ZrCp(NMe2)3 adsorbed on α-cristobalite SiO2(101) with 4.9 single silanols per nm², coverage 0.61 per nm², reacted: ZrC11H24N3 (with H from the surface, on O) / ωB97M-V//r²SCAN+rVV10 (remark: the same calculation in r2SCAN+rVV10 missed its lab check; other products may be lower) / reaction energy for chemisorption from the gas, with reaction at the surface (negative = exothermic): -2.45 eV
NF<sub>3</sub>/Si(100)-(2×1) with OH and H on opposite ends of each dimer and every OH on the same side of the row, coverage 0.85 per nm², reacted: split into N (on Si) and 3 × F (on Si), 3 F-N bonds opened / RPBE-D3//r²SCAN+rVV10 (remark: not checked against measurements; other products may be lower) / reaction energy for chemisorption from the gas, with reaction at the surface (negative = exothermic): -9.13 eV